DFT results

Task: estimate the transition-state theory on ωB97M-V//r2SCAN+rVV10 result for the reaction O-H* + HfCl4 → O-HfCl3* + HCl at a full inhibitor layer of butylphosphonic acid (bound by BuPO3H2 + OH* → PC4H10O3* + H2O; 3.4 per nm²) on a-SiO2 (4.1 OH/nm²) (A = 1.45 nm², P = 10 Pa) (remark: not checked against measurements; an unconfirmed saddle; one patch of a glass that a learned potential made; the separated products may be too high; the slab has a lower form; with estimated vibrations).
Answer: log10(net TOF / s⁻¹) at 150 °C, without competing reactions -16.3, log10(net TOF / s⁻¹) at 250 °C, without competing reactions -10.8 and log10(net TOF / s⁻¹) at 350 °C, without competing reactions -7.1